Simulation summary

LiBeAs in P4/nmm, (100) surface, 9.4 Å film
functional: DFT-PBEsol
electron affinity: 3.21 eV

SnPbSeTe(11-20) in R3m, film 8.8 angstroms in thickness
functional: DFT-PBEsol
electron affinity: 3.90 eV